According to DFT-LDA, 1T-PtS$_{2}$ ((10$\bar{1}$0) plane strained biaxially by +3%, remaining dimensions unchanged) has a total energy per atom referenced to zero strain of 15.95 meV atom⁻¹ and a mean in-plane normal stress in the tension-positive convention of 4.720 GPa.
According to HSE, NbW$_{5}$ (C2/m) has an average volume per atom of 16.1 Å3/atom.
At the r²SCAN level, ScPtCuAl (F$\bar{4}$3m) shows a N(E) within ~0.2 eV of E$_{F}$ of 0.441 states/eV per atom, a mean magnitude of the group velocity on the Fermi surface of 5.913 10⁵ m/s, a Hill-averaged shear modulus G$_{H}$ of 39.96 GPa, a VRH Young's modulus of 109.8 GPa, a single-crystal elastic constant C11 of 180.1 GPa and a single-crystal elastic constant C12 of 127.8 GPa.
At the GGA-PBEsol level, Ga3Al2N4Sb (Cm) shows a minimum distance from N to its nearest neighbors of 1.927 Å and a longest N–neighbour distance in the first coordination sphere of 2.078 Å.
At the LC-ωPBE level, Cs$_{2}$PtAs$_{2}$ (Cmcm) shows a calculated lowest direct band-gap energy E$_{dir}$ of 6.139 eV.
At the HSE level, Y2ScGaN4 (Pmm2) shows a lattice parameter a of 3.256 Å, a cell length b of 4.744 Å, a c lattice constant of 6.481 Å, a crystal density of 5.780 g cm⁻³ and a mean NN distance of 2.242 Å.
According to GGA-PBEsol, paraelectric LiTaO$_{3}$ (shear strain of +6.75% between the [0001] and [1$\bar{1}$00] directions) has a total energy per atom referenced to zero strain of 16.86 meV atom⁻¹ and a shear stress τ of 7.550 GPa.
At the PBEsol+DMFT level, Ti4N3SO (Cm) (+0.8% biaxial strain in the (001) plane) shows a max. long-lived d moment (PM state) of 0.133 Bohr magnetons, an instantaneous d-shell moment (maximum over sites) of 1.444 Bohr magnetons and a quasiparticle mass renormalisation of 1.188.
At the EAM (force field) level, CoCu5 (P4/mmm) shows a Hill-averaged shear modulus G$_{H}$ of 51.77 GPa, a VRH Young's modulus of 137.5 GPa, a single-crystal elastic constant C11 of 230.7 GPa, a single-crystal elastic constant C12 of 61.42 GPa, a single-crystal elastic constant C13 of 113.5 GPa and a single-crystal elastic constant C33 of 160.8 GPa.
At the GGA-PBEsol level, Cd2Mg6S5Te3 (P3m1) (+0.5% biaxial strain in the (0001) plane) shows a hole effective mass (harmonic mean over directions) of 0.332 m0, a total energy per atom referenced to zero strain of 0.288 meV atom⁻¹ and a mean in-plane normal stress in the tension-positive convention of 0.399 GPa.
According to r²SCAN, Na$_{3}$Cu$_{3}$Zn$_{2}$NiO$_{6}$ (P31m) has an E$_{form}$ of -1.08 eV/atom.
According to DFT-LDA, TiMoRu$_{2}$ (P4/mmm) (+1.6% biaxial strain parallel to (100)) has a mean magnitude of the group velocity on the Fermi surface of 4.177 10⁵ m/s.
At the r²SCAN level, CuPt-ordered GaP$_{0.5}$As$_{0.5}$ (at 2 GPa) shows a calculated lowest direct band-gap energy E$_{dir}$ of 1.564 eV. As measured, GaP0.5As0.5 (alloy, F-43m) has a smallest direct gap of 2.04 eV (polycrystal, 1e+17 carriers per cm³, 300 K, electroreflectance).
According to HSE12s, CrTe (I$\bar{4}$m2) (remark: not the ground state) has a largest single-site spin moment (m$_{max}$) of 3.791 Bohr magnetons. In experiments on CrTe (NiAs type, P63/mmc), the ordered moment is 2.45 μB (for Cr).
According to PBEsol+DMFT, PdPt4Ni3 (I4/mmm) (+0.5% biaxial strain in the (110) plane) has a max. long-lived d moment (PM state) of 0.411 Bohr magnetons, an instantaneous d-shell moment (maximum over sites) of 1.073 Bohr magnetons and a quasiparticle mass renormalisation of 1.581.
At the mBEEF level, Cl (I$\bar{4}$3m) shows a hole effective mass (harmonic mean over directions) of 3.278 m0.
According to GGA-PBEsol, TiPd2Ag4 (C2/m) (at 5 GPa) has an average volume per atom of 15.3 Å3/atom.
According to MACE-MPA-0 (machine-learned potential), RbNaMgCdBi$_{2}$ (Pmm2) has a Hill-averaged shear modulus G$_{H}$ of 7.52 GPa, a VRH Young's modulus of 19.60 GPa, a Poisson's ratio (Voigt–Reuss–Hill average) of 0.304, a polycrystalline longitudinal elastic wave velocity v$_{l}$ of 2.248 km s⁻¹, a polycrystalline transverse sound velocity of 1.194 km s⁻¹ and a Θ$_{D}$ (elastic) of 121.7 K.
At the HSE level, BaLiZnAl (R3m) (remark: doubtful: it includes the strain energy of another functional's geometry) shows an E$_{form}$ of -0.23 eV/atom.
According to HISS, Ag$_{2}$FeGeSe$_{4}$ (Pmn2$_{1}$) (remark: not the ground state) has a calculated bandgap of 1.63 eV.
At the mBEEF level, PdPtNiGa (P4/nmm) (remark: doubtful: it includes the strain energy of another functional's geometry) shows an E$_{form}$ of -0.48 eV/atom.
According to r²SCAN, Zr$_{5}$Cd$_{2}$C$_{3}$ (R$\bar{3}$m) has a compression modulus of 123 GPa.
According to rigid-ion Morse (force field), SrCaSn$_{2}$O$_{6}$ (Pmn2$_{1}$) has a compression modulus of 156 GPa.
According to r2SCAN+SOC, Zr$_{2}$Ti$_{2}$Au (Cmmm) has a calculated bandgap of 0.00 eV.